Simulation summary

orthorhombic Sr2Ta2O7 (010) with a tetragonal Si3Ge (112) [diamond structure (110)] overlayer was studied in r2SCAN+rVV10, where its interfacial work of separation equals 1.03 J m-2, its smallest cross-interface atomic separation equals 1.76 angstrom and its interface dipole (ID) equals 1.67 eV. Within r2SCAN+rVV10, orthorhombic SrCaSn (100) with a rhombohedral AlF3 (01-12) overlayer is found to have an interfacial work of separation of 0.63 J m-2, a smallest cross-interface atomic separation of 2.23 angstrom and an interface dipole (ID) of 1.61 eV. Within r2SCAN+rVV10, cubic PbSe (110) with a c-BN (110) overlayer is found to have an interfacial work of separation of 0.47 J m-2, a smallest cross-interface atomic separation of 2.40 angstrom and an interface dipole (ID) of 0.83 eV. bcc Nb (110) with a hexagonal TaB2 (10-11) overlayer was studied in r2SCAN+rVV10, where its interfacial work of separation equals 4.16 J m-2, its smallest cross-interface atomic separation equals 2.21 angstrom and its Φ(TaB2) − Φ(Nb) equals -0.20 eV.